Calculations on the surface reaction CH3OH* → CH3* + OH* on Mo(110) precovered with 2.3 (EtCp)/nm² (1.75 nm² cell) with RPBE//rev-vdW-DF2 (remark: it binds differently on the clean surface; the clean surface's cell may differ in width) yield a TS energy shift, covered minus clean surface, gas-referenced of 0.64 eV.
Calculations on the reaction Ru(dmbd)(CO)3* + O* → Ru(CH3C(CH)C(CH2)CH3)(CO)3* + OH* on Ru(10-15) precovered with 5.9 O per nm² (1.69 nm² cell, dmbd: 2,3-dimethylbutadiene) with RPBE//rev-vdW-DF2 (remark: the layer rearranges into a higher form than its reference, and a lower one may exist; the search may have missed a lower arrangement of the layer; the clean surface was searched harder than the layer; only an estimate, as no saddle converged; it binds differently on the clean surface; the clean surface's cell may differ in width) yield a TS energy shift, covered minus clean surface, gas-referenced of 3.03 eV.
Calculations on the dissociation of adsorbed HCOOH into adsorbed COOH and H on PF3-precovered Rh(111) (3.0 PF3 per nm²) (1.01 nm² cell) with rev-vdW-DF2 (remark: this method missed its lab check on clean surfaces' barriers; the clean surface's value is doubtful) yield a TS energy shift, covered minus clean surface, gas-referenced of -0.11 eV.
Calculations on H loss from Si3H8* to give SiH3SiHSiH3* and H* on the Si-terminated (10-12) facet of TaSi2 already carrying 15.7 F adatoms per nm² (1.53 nm² cell) with r2SCAN+rVV10//rev-vdW-DF2 (remark: the same calculation in rev-vdW-DF2 missed its lab check on clean surfaces' barriers; the layer has a lower arrangement that the search missed; the surface itself rearranges; counts from the reactant's rearranged layer; the top may be too high, as its layer is in a higher form than the reactant's; the search may have missed a lower arrangement of the layer; may include a further rebuilding of the surface; it binds differently on the clean surface) yield a TS energy shift, covered minus clean surface, gas-referenced of 1.59 eV.
With optB88-vdW//rev-vdW-DF2, we obtain for the reaction SiH3CH3* → CH3* + SiH3* on Si-terminated MnP-type RhSi(011) (axes b < a < c) precovered with 4.4 PF3 per nm² (1.58 nm² cell) (remark: the same calculation in rev-vdW-DF2 missed its lab check on clean surfaces' barriers; only an estimate, as no saddle converged; it binds differently on the clean surface) a TS energy shift, covered minus clean surface, gas-referenced of 0.69 eV.
With optB88-vdW//rev-vdW-DF2, we obtain for the reaction NiCp(NO)* + H* → Ni(NO)* + CpH* on Si-terminated NiSi2(111) precovered with 7.8 H per nm² (1.15 nm² cell) (remark: the same calculation in rev-vdW-DF2 missed its lab check on clean surfaces' barriers; the surface itself rearranges; the layer rearranges into a higher form than its reference, and a lower one may exist; the clean surface was searched harder than the layer; DFT didn't follow the whole path; it binds differently on the clean surface) a TS energy shift, covered minus clean surface, gas-referenced of 0.61 eV.
With RPBE//rev-vdW-DF2, we obtain for the dissociation of adsorbed (CH3)2NNH2 into adsorbed CH3N(CH2)NH2 and H on CO-precovered Ir(111) (7.8 CO per nm²) (1.03 nm² cell) (remark: the layer rearranges into a higher form than its reference, and a lower one may exist) a TS energy shift, covered minus clean surface, gas-referenced of 2.13 eV.
With RPBE//rev-vdW-DF2, we obtain for Si2Cl6* → SiCl2SiCl3* + Cl* over Si-terminated CoSi2(111) in the presence of 0.7 iPr-DAD per nm² (1.49 nm² cell, iPr-dad: 1,4-diisopropyl-1,4-diazabutadiene) (remark: the clean surface's cell may differ in width) a TS energy shift, covered minus clean surface, gas-referenced of 0.20 eV.
With RPBE//rev-vdW-DF2, we obtain for the reaction SiH3CH3* → CH3* + SiH3* on Ni/Si-terminated NiSi(111) precovered with 1.9 Me-amd per nm² (1.54 nm² cell, Me-amd: N,N'-dimethylacetamidinate) (remark: the barrier may be too high, as the path starts above the reactants' lowest state; the layer rearranges into a higher form than its reference, and a lower one may exist; the search may have missed a lower arrangement of the layer; the clean surface was searched harder than the layer; only an estimate, as no saddle converged; the clean surface's cell may differ in width; it binds differently on the clean surface) a TS energy shift, covered minus clean surface, gas-referenced of 0.24 eV.
Calculations on the reaction Ru(dmbd)(CO)3* → Ru(dmbd)(CO)2* + CO* on Al-terminated RuAl(100) precovered with 4.3 C2H5 per nm² (1.61 nm² cell, dmbd: 2,3-dimethylbutadiene) with RPBE//rev-vdW-DF2 (remark: the saddle has no imaginary mode on a rigid slab; it binds differently on the clean surface) yield a TS energy shift, covered minus clean surface, gas-referenced of 2.43 eV.
Calculations on the reaction H2* → 2 H* on Al-terminated Al3Ta(110) precovered with 15.8 Ta per nm² (1.4 nm² cell) with r2SCAN+rVV10//rev-vdW-DF2 (remark: the same calculation in rev-vdW-DF2 missed its lab check on clean surfaces' barriers; it binds differently on the clean surface) yield a TS energy shift, covered minus clean surface, gas-referenced of -1.43 eV.
Calculations on AlH(CH3)2* → Al(CH3)2* + H* on Al/Ni-terminated NiAl(110) with 2.4 acac per nm² (1.64 nm² cell, acac: acetylacetonate) with RPBE//rev-vdW-DF2 (remark: the clean surface's cell may differ in width) yield a TS energy shift, covered minus clean surface, gas-referenced of 0.67 eV.
With RPBE//rev-vdW-DF2, we obtain for the Si3H8* → SiH3SiH2SiH2* + H* elementary reaction on Si-terminated PtSi ((011) facet, axes b < a < c) with an Cl precoverage of 6.3 per nm² (1.58 nm² cell) (remark: the surface itself rearranges; it binds differently on the clean surface) a TS energy shift, covered minus clean surface, gas-referenced of 1.34 eV.
Calculations on the elementary step SiH3CH3* → CH3* + SiH3* over Co/Si-terminated CoSi(100) at an iPr-dad precoverage of 0.6 per nm² (1.56 nm² cell, iPr-dad: 1,4-diisopropyl-1,4-diazabutadiene) with RPBE//rev-vdW-DF2 (remark: the barrier may be too high, as the path starts above the reactants' lowest state; the clean surface was searched harder than the layer; the clean surface's value is doubtful; the clean surface's cell may differ in width) yield a TS energy shift, covered minus clean surface, gas-referenced of 0.23 eV.
Calculations on the reaction NiCp(NO)* → Ni(cyclo[CCHCHCHCH])(NO)* + H* on Ni-terminated δ-Ni2Si(100) (axes b < a < c) precovered with 15.3 Si per nm² (1.05 nm² cell) with rev-vdW-DF2 (remark: this method missed its lab check on clean surfaces' barriers; a lower path, on which other bonds change too, may exist; it binds differently on the clean surface) yield a TS energy shift, covered minus clean surface, gas-referenced of 1.64 eV.
Calculations on the reaction WOF4* + Si* → WOF3* + SiF* on Si-terminated tetragonal WSi2(112) precovered with 14.5 Si per nm² (1.24 nm² cell) with RPBE//rev-vdW-DF2 (remark: the surface itself rearranges; the layer rearranges into a higher form than its reference, and a lower one may exist; the search may have missed a lower arrangement of the layer; the clean surface was searched harder than the layer; it binds differently on the clean surface) yield a TS energy shift, covered minus clean surface, gas-referenced of 0.37 eV.